At the ωB97X-D3(BJ) level, the gas-phase oxidative addition IrCp(CO) + NH3 → IrH(NH2)Cp(CO) shows a ΔS of reaction at 1 bar and 298 K of -162.7 J/(mol K) and a vibrational zero-point term in ΔrH of 5.4 kJ/mol.